Relaxed structures from a DFT study of one HF molecule in amorphous SiOₓ with x = 1.5 (modelled as Si44O66)

They can include metastable forms, forms that only their symmetry keeps from distorting, and reference structures, such as a clean host or a free molecule. Many lattices were held, and may come from another functional. Learned potentials proposed many of the starting structures, and made any amorphous part.

A cell of the film with one added HF (1 F, 1 H, 66 O and 44 Si atoms), relaxed in r2SCAN+rVV10:
112
Lattice="12.3259 -0.014 -0.1018 -0.0141 12.1169 -0.0918 -0.1019 -0.0921 11.9295" pbc="T T T"
Si 10.438 4.574 -0.075
O 10.567 8.139 -0.127
O 0.098 1.2 -0.008
O 4.15 2.398 0.103
O 3.368 9.675 0.45
O 11.291 3.402 0.603
Si 3.25 3.638 0.652
Si 6.319 11.101 0.748
Si 8.667 5.566 1.076
Si 12.089 2.111 1.175
Si 8.469 10.259 1.162
O 8.798 1.914 1.349
Si 7.417 2.798 1.367
O 0.115 7.034 1.399
Si 5.664 7.456 1.368
Si 4.696 9.569 1.41
O 4.263 4.651 1.453
O 7.74 4.352 1.695
O 9.396 11.486 1.708
O 6.129 0.194 1.937
O 2.613 6.681 2.098
O 11.177 1.27 2.22
Si 1.573 3.237 2.235
Si 9.607 0.886 2.345
Si 4.112 6.035 2.333
O 8.854 6.648 2.294
O 8.28 9.209 2.424
O 0.912 4.724 2.51
Si 1.07 6.331 2.477
Si 7.659 7.72 2.642
Si 6.166 1.529 2.829
O 4.289 9.964 2.948
O 4.64 1.896 3.178
O 2.25 2.757 3.655
O 0.641 6.919 3.924
O 7.01 1.22 4.202
O 7.209 7.519 4.182
O 2.244 8.956 4.236
Si 3.715 2.552 4.325
Si 8.64 1.365 4.42
Si 3.636 9.755 4.399
Si 4.449 5.558 4.619
O 8.906 2.961 4.691
O 4.394 3.921 4.828
F 11.597 10.933 4.821
Si 1.384 7.836 5.036
O 3.292 11.152 5.114
Si 6.574 6.421 5.207
H 11.972 10.134 5.157
O 4.668 8.89 5.313
O 7.635 5.223 5.403
O 3.667 1.592 5.604
O 9.068 0.503 5.721
Si 8.614 4.026 5.888
O 0.267 8.649 5.943
Si 2.877 6.468 6.18
Si 3.535 0.165 6.325
O 10.063 4.696 6.257
O 6.326 7.272 6.588
Si 5.053 8.262 6.778
O 2.104 5.201 6.86
O 7.351 11.155 6.994
O 10.952 7.077 7.148
O 4.849 11.927 7.075
Si 8.575 0.112 7.208
O 2.268 0.302 7.34
O 3.754 7.394 7.254
Si 12.031 8.26 7.334
Si 10.68 5.523 7.507
O 1.299 2.802 7.729
Si 7.652 3.045 7.826
O 5.429 9.451 7.791
Si 5.951 10.988 7.783
O 6.006 3.159 7.898
O 8.075 1.468 7.963
Si 1.296 4.405 8.045
O 12.07 4.849 7.977
O 11.41 9.562 8.024
O 9.756 11.584 7.967
O 0.971 7.726 8.291
Si 2.132 1.559 8.361
O 3.64 2.09 8.633
O 9.579 5.498 8.682
Si 10.619 10.642 8.936
Si 4.847 3.112 9.046
O 4.18 4.591 9.244
O 6.247 11.447 9.303
Si 8.551 4.483 9.448
O 1.418 1.082 9.721
O 11.653 11.571 9.744
Si 2.696 4.984 9.825
Si 1.66 7.83 9.757
O 2.469 9.213 9.875
O 7.352 5.443 10.022
O 2.657 6.595 10.001
O 9.669 9.857 9.985
O 3.904 11.314 10.439
Si 0.545 0.177 10.737
O 9.432 3.821 10.655
Si 5.435 11.872 10.652
O 8.053 7.936 10.787
O 0.483 7.797 10.858
Si 5.356 2.075 11.045
Si 2.781 10.313 11.019
O 11.343 5.606 11.209
O 2.476 4.298 11.288
Si 7.369 6.517 11.252
Si 9.236 8.962 11.267
O 1.446 11.155 11.329
O 5.841 6.864 11.723
Si 11.752 7.087 11.742
O 6.703 2.632 11.786

A cell of the film with one added HF (1 F, 1 H, 66 O and 44 Si atoms), relaxed in r2SCAN+rVV10:
112
Lattice="12.3259 -0.014 -0.1018 -0.0141 12.1169 -0.0918 -0.1019 -0.0921 11.9295" pbc="T T T"
Si 10.481 4.582 -0.066
O 10.607 8.141 -0.113
O 0.145 1.22 0.003
O 4.192 2.406 0.115
O 3.401 9.697 0.466
O 11.322 3.41 0.628
Si 3.291 3.647 0.662
Si 6.357 11.111 0.76
Si 8.707 5.573 1.077
Si 12.131 2.122 1.19
Si 8.504 10.267 1.165
O 8.838 1.918 1.359
Si 7.459 2.807 1.382
O 0.14 7.032 1.428
Si 5.692 7.474 1.364
Si 4.729 9.588 1.422
O 4.306 4.66 1.462
O 7.785 4.361 1.708
O 9.429 11.487 1.733
O 6.196 0.199 1.958
O 2.652 6.688 2.099
O 11.219 1.265 2.228
Si 1.617 3.245 2.248
Si 4.15 6.044 2.344
O 8.888 6.669 2.287
Si 9.645 0.896 2.36
O 0.961 4.73 2.531
Si 1.113 6.339 2.499
O 8.34 9.227 2.474
Si 7.684 7.721 2.643
Si 6.215 1.536 2.849
O 4.343 9.979 2.964
O 4.684 1.89 3.192
O 2.294 2.752 3.664
O 0.694 6.925 3.944
H 9.223 9.722 3.871
O 7.058 1.23 4.224
O 7.243 7.528 4.183
O 2.297 8.961 4.237
Si 3.761 2.558 4.335
Si 8.687 1.392 4.439
Si 3.679 9.767 4.412
Si 4.489 5.571 4.63
F 9.696 10.03 4.631
O 8.945 2.994 4.679
O 4.441 3.931 4.823
Si 1.421 7.861 5.056
O 3.333 11.171 5.119
Si 6.612 6.431 5.219
O 4.718 8.915 5.33
O 7.677 5.239 5.417
O 3.717 1.607 5.621
O 9.134 0.574 5.758
Si 8.658 4.042 5.896
O 0.33 8.641 5.975
Si 2.918 6.491 6.188
Si 3.577 0.177 6.337
O 10.104 4.709 6.273
O 6.371 7.286 6.596
Si 5.1 8.278 6.792
O 2.155 5.217 6.872
O 7.39 11.185 6.99
O 4.884 11.933 7.094
Si 8.621 0.131 7.225
O 10.978 7.098 7.172
O 2.305 0.322 7.345
O 3.804 7.408 7.266
Si 12.071 8.277 7.339
Si 10.721 5.544 7.52
O 1.344 2.821 7.737
Si 7.694 3.053 7.836
O 5.486 9.463 7.806
Si 6 11.002 7.791
O 6.048 3.173 7.909
O 8.112 1.477 7.996
O 12.111 4.865 7.983
O 9.795 11.591 7.983
Si 1.338 4.426 8.052
O 11.458 9.569 8.063
O 0.991 7.723 8.327
Si 2.173 1.578 8.369
O 3.683 2.102 8.646
O 9.623 5.506 8.699
Si 10.659 10.651 8.954
Si 4.889 3.126 9.057
O 4.223 4.603 9.26
O 6.297 11.459 9.312
Si 8.594 4.49 9.456
O 1.455 1.098 9.726
Si 2.737 4.998 9.837
Si 1.696 7.839 9.777
O 11.684 11.592 9.765
O 2.508 9.222 9.89
O 7.39 5.447 10.028
O 2.7 6.607 10.024
O 9.705 9.879 10.013
O 3.952 11.32 10.45
Si 0.584 0.195 10.745
O 9.472 3.828 10.668
Si 5.48 11.884 10.658
O 8.093 7.942 10.797
O 0.539 7.81 10.903
Si 2.82 10.326 11.027
Si 5.398 2.087 11.056
O 11.391 5.612 11.223
O 2.517 4.303 11.298
Si 7.406 6.521 11.255
Si 9.279 8.961 11.277
O 1.49 11.175 11.335
O 5.879 6.876 11.726
O 6.744 2.64 11.803
Si 11.797 7.092 11.765
